Calculated properties

| Crystal | Symmetry | Case | Theory | Remark | Surface energy [J/m²] |
|---|---|---|---|---|---|
| Al5S8 (001) | F-43m | t_film = 14.7 Å | HSE06 | doubtful: it includes the strain energy of another functional's geometry | 0.07 |
| HfV3In2C2 | P3m1 | (11-20) surface, 6.1 Å film | HISS | doubtful: it includes the strain energy of another functional's geometry | 2.09 |